{"formula": "one NH3 molecule on free-standing graphene with a six-atom hole (one ring)", "case": "dissociated and chemisorbed", "xc": "r2SCAN+rVV10", "remark": "one such state, which may not be the lowest", "maximum displacement magnitude u_max among sheet atoms [Å]": 0.26, "M_tot (spin) [μ_B]": 0.00, "size of the largest atomic moment that opposes the main one (in its PAW sphere) [μB]": 0.55, "size of the largest atomic moment (in its PAW sphere) [μB]": 0.55}
{"formula": "one H2 molecule on free-standing monolayer h-BN with a divacancy", "case": "dissociated and chemisorbed", "xc": "r2SCAN+rVV10", "remark": "bonds of the sheet break open; one such state, which may not be the lowest", "maximum displacement magnitude u_max among sheet atoms [Å]": 0.38, "M_tot (spin) [μ_B]": 0.00}
{"formula": "one H2O molecule on a defect-free, unsupported hexagonal SiO2 bilayer membrane", "case": "physisorbed", "xc": "r2SCAN+rVV10", "maximum displacement magnitude u_max among sheet atoms [Å]": 0.05, "M_tot (spin) [μ_B]": 0.00}
{"formula": "one Kr atom on free-standing monolayer h-BN with a six-atom hole (one ring) whose 6 rim atoms each carry one H", "case": "permeation TS", "xc": "r2SCAN+rVV10", "maximum displacement magnitude u_max among sheet atoms [Å]": 1.59, "membrane deformation energy [eV]": 1.23, "M_tot (spin) [μ_B]": 0.00}
{"formula": "one Ar atom on free-standing graphene with a divacancy whose 4 rim atoms are replaced by O", "case": "permeation TS", "xc": "r2SCAN+rVV10", "maximum displacement magnitude u_max among sheet atoms [Å]": 1.04, "membrane deformation energy [eV]": 3.14, "M_tot (spin) [μ_B]": 0.00}
{"formula": "one HF molecule on free-standing monolayer 1H-WS2 with two S vacancies, one in each face and as close as they can be", "case": "physisorbed", "xc": "r2SCAN+rVV10", "remark": "the molecule can also react with the sheet", "maximum displacement magnitude u_max among sheet atoms [Å]": 0.01, "M_tot (spin) [μ_B]": 0.00}